Computed values

YScCTe in P-3m1
functional: DFT (r2SCAN)
Y 4d partial density of states at the Fermi level per eV per Y atom: 0.25
Sc 3d partial density of states at the Fermi level per eV per Sc atom: 0.11
C 2p partial density of states at the Fermi level per eV per C atom: 0.037
Te 5s partial density of states at the Fermi level per eV per Te atom: 0.001
Te 5p partial density of states at the Fermi level per eV per Te atom: 0.12

Ag6InGa8 in R-3
functional: DFT (r2SCAN)
Ag 4d partial density of states at the Fermi level per eV per Ag atom: 0.047
In 5s partial density of states at the Fermi level per eV per In atom: 0.082
In 5p partial density of states at the Fermi level per eV per In atom: 0.31
Ga 4s partial density of states at the Fermi level per eV per Ga atom: 0.085
Ga 4p partial density of states at the Fermi level per eV per Ga atom: 0.28

Zr2TiIr2 in Immm
functional: DFT (r2SCAN)
Zr 4d partial density of states at the Fermi level per eV per Zr atom: 0.94
Ti 3d partial density of states at the Fermi level per eV per Ti atom: 1.32
Ir 5d partial density of states at the Fermi level per eV per Ir atom: 0.35

La2YPd2AgIn3 in Amm2
functional: DFT (r2SCAN)
In 5p partial density of states at the Fermi level per eV per In atom: 0.64